Calculated properties

Crystal; Space group; Method; Result; measured
rhombohedral PbO; R3m; optB86b-vdW; "density 10.08 g/cm³; energy above competing phases 131 meV/atom"; PbO (phase not stated): density 9.6 g/cm³
YPdGa2; Cmcm; PBEsol; "density 7.76 g/cm³; states at Fermi level 0.41 per eV per atom"; -
tetragonal Cs2Sr9Te9; I4/mmm; r2SCAN+rVV10; "density 4.24 g/cm³; energy above competing phases 34 meV/atom; cohesive energy 3.88 eV/atom; states at Fermi level 0.24 per eV per atom"; -
hexagonal Ti2Mn2AlC3; P63/mmc; r2SCAN; "density 5.17 g/cm³; energy above competing phases 0 meV/atom; cohesive energy 5.87 eV/atom; states at Fermi level 0.25 per eV per atom"; -
tetragonal NaRu2Ge2; I4/mmm; r2SCAN; "density 7.00 g/cm³; energy above competing phases 30 meV/atom; cohesive energy 4.47 eV/atom; states at Fermi level 0.69 per eV per atom"; -
cubic YRh3C; Pm-3m; r2SCAN; "density 9.51 g/cm³; energy above competing phases 8 meV/atom; cohesive energy 6.16 eV/atom; states at Fermi level 0.09 per eV per atom"; -
monoclinic Cs3SrBr5; C2/c; r2SCAN+rVV10; "density 3.89 g/cm³; energy above competing phases 22 meV/atom; cohesive energy 3.46 eV/atom"; -
orthorhombic V3O5F; Pmn21; PBE; "density 4.50 g/cm³; energy above competing phases -5 meV/atom; cohesive energy 6.11 eV/atom; states at Fermi level 0.37 per eV per atom"; -